When ordered Sn0.2Si0.8C in Imm2 is calculated with PET-OMAD-S (machine-learned potential), the lowest optical phonon at the zone centre (negative if imaginary) is 144.2 cm⁻¹.
We ran PBE on half-Heusler VFeSb and found that its lowest optical phonon at the zone centre (negative if imaginary) is 213.4 cm⁻¹.
Experiment gives unstrained BeF2 (amorphous) a refractive index of 1.275 (visible light, printed wavelength doubtful). We ran PBEsol on α-quartz-type BeF2 (-0.75% biaxial strain in the (0001) plane) and found that its lowest optical phonon at the zone centre (negative if imaginary) is 91.36 cm⁻¹, its mean electronic relative permittivity is 1.843, its long-wavelength refractive index (mean over directions) is 1.358 and its birefringence (extraordinary less ordinary index) is 0.004.
We ran MACE-MPA-0 (machine-learned potential) on PbGa4 in P4/nbm and found that its lowest optical phonon at the zone centre (negative if imaginary) is 25.24 cm⁻¹.
When wurtzite HgS (-1.2% uniaxial strain along [11-20]) is calculated with PET-MAD-S 1.6 (machine-learned potential), the lowest optical phonon at the zone centre (negative if imaginary) is 22.24 cm⁻¹.
We ran r2SCAN on GaCdInO4 in R3m and found that its lowest optical phonon at the zone centre (negative if imaginary) is 66.43 cm⁻¹.
We ran PBEsol on InGaPSb in R3m (-0.5% biaxial strain in the (0001) plane) and found that its lowest optical phonon at the zone centre (negative if imaginary) is 29.03 cm⁻¹.
We ran PET-OMat-S (machine-learned potential) on Zr2MoN3 in P-3m1 and found that its lowest optical phonon at the zone centre (negative if imaginary) is 134.7 cm⁻¹.
When NaNO2 in Imm2 (+1.6% uniaxial strain along [010]) is calculated with PBE, the lowest optical phonon at the zone centre (negative if imaginary) is 124.0 cm⁻¹.
When GaAs (+1.5% biaxial strain in the (110) plane) is calculated with PBE, the lowest optical phonon at the zone centre (negative if imaginary) is 241.6 cm⁻¹.
When TaTiGe2Si2 in F222 is calculated with MACE-MPA-0 (machine-learned potential), the lowest optical phonon at the zone centre (negative if imaginary) is 119.8 cm⁻¹.
We ran PBEsol on ordered Sn0.5Ge0.5Te in P4/mmm (-1% biaxial strain in the (100) plane) and found that its lowest optical phonon at the zone centre (negative if imaginary) is -83.15 cm⁻¹.